Within r2SCAN meta-GGA, Zn2HgRb2GeTe6 (C2/c, monoclinic) (temperature: 300) is found to have a r2SCAN-BTE phonon thermal conductivity at room temperature, maximised over all directions of 0.34 W m-1 K-1, an average lattice thermal conductivity κ_L at room temperature without isotope scattering (Boltzmann transport equation, r2SCAN) of 0.29 W m-1 K-1, a four-phonon scattering rate of heat-carrying phonons normalized to their total rate at room temperature (Boltzmann equation, r2SCAN functional) of 20.1 %, a MFP below which phonons contribute 50% of κ_lat at room temperature (r²SCAN, BTE) of 15.2 nm, a lattice thermal conductivity κ_a at room temperature from r2SCAN BTE calculations of 0.34 W m-1 K-1 and a lattice thermal cond. κ_latt ∥ b (T = 300 K, r2SCAN, Boltzmann eq.) of 0.33 W m-1 K-1.
BiSnIn (I41md, tetragonal) was studied in r2SCAN+rVV10, where its net magnetic moment μ equals 0.00 μ_B/atom.
ScCuO3 (Pnma, orthorhombic) was studied in an independent-particle absorption spectrum (r2SCAN+U+rVV10), where its maximum theoretical power conversion efficiency (PCE) of a solar absorber layer 30 nm thick equals 27.1 %.
Within HSEsol, BiAsO3 (Cc, monoclinic) is found to have a ΔH_f of -1.19 eV per atom.
Within a fit to the RPA's screening (on r2SCAN's bands), Sr(NH2)2 (P21/c) is found to have a range-separation parameter of the model dielectric function of 1.28 Å⁻¹.
Within the bands' velocities (r2SCAN, with PBEsol's spin-orbit correction), Au4Ag3Pd5 (Pmm2, orthorhombic) is found to have a r2SCAN plasma frequency of 3.96 eV.
NbTlO2F2 (P31m, trigonal) was studied in HSE06 hybrid DFT, where its computed minimum direct energy gap equals 4.68 eV.
GaZr3N(110) (Pm-3m, cubic) was studied in r2SCAN meta-GGA, where its surface energy equals 1.57 J m⁻².
Within Boltzmann equation in r2SCAN, CaGeSeO6 (P-6c2) (temperature: 300) is found to have a directionally averaged lattice thermal conductivity κ_L at room temperature from the r2SCAN phonon BTE of 15.08 W m-1 K-1, a minimum over directions of the r2SCAN lattice thermal conductivity (LTC) at room temperature of 7.50 W m-1 K-1, an anisotropy factor κ_lat(max)/κ_lat(min) at room temperature from the BTE with the r2SCAN meta-GGA of 2.51, a mean phonon Γ/ω at room temperature (r2SCAN BTE) of 0.91 % and an off-diagonal fraction κ_OD/κ_L at room temperature (BTE, r2SCAN) of 2.01 %.
Within r2SCAN meta-GGA, Ta3C2H (R3m, rhombohedral) is found to have an average volume per atom of 10.9 Å³ per atom.
Within HSE06+D3, Bi2BaK2 (R-3m, rhombohedral) is found to have a ΔH_f of -0.68 eV per atom.
MoFePb2O6 (C2/m, monoclinic) was studied in r2SCAN+U, where its mass per unit volume equals 8.70 g/cc and its E_hull (compound itself excluded from the hull) equals 58 meV atom⁻¹.
tetragonal FeBiO3(100) was studied in r2SCAN+U, where its surface energy equals 0.98 J m⁻².
Within r2SCAN meta-GGA, YZnAl (P63/mmc) is found to have a G-modulus of 58 GPa and a Young's modulus of 138 GPa.
Within DD-r2SCANH with spin-orbit coupling, PbCs2Si (I-42d, tetragonal) is found to have an excess of the smallest direct bandgap over the fundamental bandgap at the DD-r2SCANH level of 0.00 eV.
W3Al (Pm-3n) was studied in r2SCAN meta-GGA, where its net magnetic moment μ equals 0.00 μ_B/atom.
TaSbO4 (Pna21) was studied in r2SCAN+rVV10, where its G-modulus equals 61 GPa and its Young's modulus equals 150 GPa.
CdBeAs4(110) (F222, orthorhombic) was studied in r2SCAN+rVV10, where its surface energy equals 0.76 J m⁻².
Within Boltzmann equation in r2SCAN, Al2GaIn2O6N (P63mc, hexagonal) (temperature: 300) is found to have a lattice thermal conductivity (κ_xx + κ_yy + κ_zz)/3 at room temperature in r2SCAN of 26.7 W m-1 K-1, a 300 K lattice thermal conductivity (LTC) in the lowest-κ direction from r2SCAN Boltzmann transport calculations of 18.45 W m-1 K-1, an anisotropy factor κ_lat(max)/κ_lat(min) at room temperature from the BTE with the r2SCAN meta-GGA of 1.67, a mean phonon Γ/ω at room temperature (r2SCAN BTE) of 0.90 % and an off-diagonal fraction κ_OD/κ_L at room temperature (BTE, r2SCAN) of 1.08 %.
Within r2SCAN+rVV10, VKCl6 (R-3, rhombohedral) is found to have a net magnetic moment μ of 0.00 μ_B/atom.
Sb2O3Cl3 (R32, rhombohedral) was studied in r2SCAN+rVV10, where its average volume per atom equals 18.8 Å³ per atom.
BeMgSe2(101) (I-42d, tetragonal) was studied in r2SCAN+rVV10, where its surface energy equals 0.77 J m⁻².
Within HSE06 hybrid DFT, AlGa2MgLiTe4 (P21/c, monoclinic) is found to have a computed minimum direct energy gap of 0.88 eV and a bandgap calculated with spin–orbit coupling (SOC) of 0.86 eV.
InZnSbTe (R3m, rhombohedral) (temperature: 300) was studied in Boltzmann equation in PET-MAD, on a structure that the potential relaxed and DFT didn't, where its average κ_L at room temperature (MLIP, BTE) equals 8.74 W m-1 K-1, its κ_L along the highest-κ_L direction (BTE, MLIP, 300 K) equals 8.80 W m-1 K-1, its min. principal κ_L (300 K, BTE, MLIP) equals 8.71 W m-1 K-1, its ratio of maximum to minimum directional lattice thermal conductivity at room temperature from the Boltzmann transport equation with a machine learning interatomic potential equals 1.01, its mean phonon thermal conductivity κ_ph at room temperature for isotopically pure material (Boltzmann transport, machine-learned force field) equals 8.85 W m-1 K-1 and its mean frequency-normalised phonon linewidth at room temperature from MLIP-based Boltzmann transport equals 1.30 %.